DFT results

According to r²SCAN, ErSi₂ (erbium disilicide) in Cmcm, no. 63 has a real part ε1 of the complex permittivity for 633 nm light of 0.26 and an imaginary part of the relative permittivity at 633 nm of 15.
According to r²SCAN, Sr2Au6Si3 in P-62m has an interband ε2 at 0.5 eV of 44, an interband ε2 at 0.75 eV of 36, an interband ε2 at 1 eV of 37, an interband ε2 at 1.25 eV of 25, an interband ε2 at 1.5 eV of 20 and an interband ε2 at 2 eV of 15.
At the r2SCAN+rVV10 level, TlLiPo in P4/nmm, no. 129 shows a Po-site Vzz of 6.60 ×10²¹ V/m² and an EFG asymmetry parameter η at the Po site of 0.00.
According to r²SCAN, Fr2K(CO3)2 in C2/m has a plasma frequency of 0.34 eV, a r.m.s. Fermi speed of 0.29 ×10⁵ m/s, a bulk resistivity × electron mean free path of 126 ×10⁻¹⁶ Ω m², a minimum plasma frequency of 0.26 eV, a largest intraband plasma frequency of 0.38 eV and a resistivity–mean free path product along the best axis of 108 ×10⁻¹⁶ Ω m².